Task: estimate the DFT (r2SCAN) result for CeTh4O10 (R-3m).
Answer: electron density-of-states effective mass 16 mₑ, effective DOS N_c (T = 300 K) 1.6e+21 per cm³, splitting between the lowest and second-lowest conduction bands 0.01 eV, hole effective mass 1.5 mₑ, density-of-states mass m_d* for holes 7.0 mₑ and hole effective density of states (Nv) at 300 K 4.6e+20 per cm³

Task: estimate the r2SCAN+rVV10 result for Nb₃Cl₈ (P3̄m1, No. 164).
Answer: 4d-projected electron count per Nb site in the occupied bands 3.7, mean energy of the filled niobium 4d states measured from the valence band edge -3.38 eV, 3p-projected electron count per Cl site in the occupied bands 5.3 and mean energy of the filled chlorine 3p states measured from the valence band edge -5.01 eV

Q: What does DFT (r2SCAN) give for Ca₂Ag₄Zn₃Al (P4̄m2, No. 115) (remark: metallic, and in good metals electrons carry most of the heat)?
A: The B/G is 6.20, the longitudinal speed of sound is 3.63 km/s, the v_t is 1.32 km/s, the Debye velocity is 1.50 km/s, the Debye temperature θ_D is 164 K and the κ_ph,min is 0.47 W/(m·K).

Q: What does DFT (r2SCAN) give for Ca₃Pt₄Ga₂ (C2/m, No. 12)?
A: The real part ε_1 of the complex permittivity for 633 nm light is -5.1 and the imaginary part of the dielectric function at 633 nm is 9.4.